α-Al2O3 (R-3c, no. 167), (Hf_Al + Cl_O) complex, lowest-energy configuration for each charge state by DFT-HSE06 (remark: the supercell may bias an open shell's anisotropy; not checked against measurements) -> lowest eigenvalue of the elastic dipole tensor in charge state +1, with the Fermi level at the VBM (positive for lattice expansion) 27.6 eV, middle eigenvalue of the elastic dipole tensor, charge state +1, EF at the valence band maximum (positive for lattice expansion) 36.2 eV, highest elastic dipole principal value for the defect with charge +1, Fermi level at the top of the valence band (expansion positive) 42.4 eV
wurtzite GaN (P63mc), Be on Ga's site next to S on N's site, in its lowest form at each charge by DFT-HSE06 (remark: not checked against measurements) -> lowest eigenvalue of the elastic dipole tensor in charge state 0 (positive for lattice expansion) 4.0 eV, intermediate eigenvalue of the elastic dipole tensor in charge state 0 (positive for lattice expansion) 4.6 eV, P1 in the 0 charge state (elastic dipole principal values ordered P1 ≥ P2 ≥ P3, positive for dilatation of the crystal) 7.7 eV